r2SCAN predicts that orthorhombic MgMn6Ga2Sn4 in Amm2 has a mean atomic volume of 17.8 A^3/atom. r2SCAN gives Ta3MnFe2 in P4/mmm a largest atomic magnetic moment of 1.60 μB, a saturation magnetisation μ_0M_s of 0.26 T, a modulus of the electron spin polarization P(E_F) of 55 % and a lowest energy among non-FM spin configurations, referenced to FM of 34 meV per magnetic atom. r2SCAN predicts that tetragonal BaAg2Si2 in I4/mmm has a density of 6.24 g/cm^3, a ΔE vs. competing phases of 42 meV per atom, an E_coh per atom of 3.69 eV per atom and a total density of states (TDOS) at E_F of 0.35 per eV per atom. r²SCAN+U predicts that rhombohedral Ac2FeCrO6 in R-3 has a mean atomic volume of 12.5 A^3/atom. PBE predicts that tetragonal Hf3Au2 in P4_2/mnm has a density of 15.11 g/cm^3, a ΔE vs. competing phases of 91 meV per atom, an E_coh per atom of 5.46 eV per atom and a total density of states (TDOS) at E_F of 1.10 per eV per atom. r2SCAN gives Y2Mg3Ni2 in Cmmm a ΔH_f of -0.25 eV per atom. r2SCAN predicts that tetragonal MgSnN2 in P4_12_12 has a magnetization M of 0.00 μB/atom. r²SCAN+rVV10 predicts that monoclinic CsAuBr4 in P2_1/c has a mean atomic volume of 35.1 A^3/atom. r2SCAN gives LaGdO3 in P-3m1 a magnetization M of 0.00 μB/atom. r²SCAN+U predicts that orthorhombic CaTi2O4 in Cmcm has a density of 4.28 g/cm^3 and a ΔE vs. competing phases of -68 meV per atom. r²SCAN+D4 gives orthorhombic LiPO3 in Pbcm (orbitals: Li O P) an energy cost of exfoliation per unit area (ΔE_exf) of 12.9 meV Å⁻², a Li s contribution to the monolayer valence band maximum of 0.0 %, an O s contribution to the monolayer valence band maximum of 0.0 %, an O p-orbital character of the VBM in the freestanding monolayer of 97 %, a P s contribution to the monolayer valence band maximum of 0.0 % and a P p-orbital character of the VBM in the freestanding monolayer of 1 %. r²SCAN+rVV10 gives trigonal RbCoGe2O6 in P-31m a mean atomic volume of 11.8 A^3/atom. r2SCAN predicts that cubic BaLaMn2O6 in Fm-3m has a mean atomic volume of 11.9 A^3/atom. PBE against the same mixture gives tetragonal RbScSiO4 in I-4 (compare: mixture) a PBE energy relative to the mixture of competing phases of -24 meV per atom. PBEsol predicts that tetragonal SnGe2O6 in P4_2/mnm has a ΔH_f of -1.71 eV per atom. HSE06 gives tetragonal Os3Ga2Ge3 in P-4n2 a calculated E_g of 1.52 eV.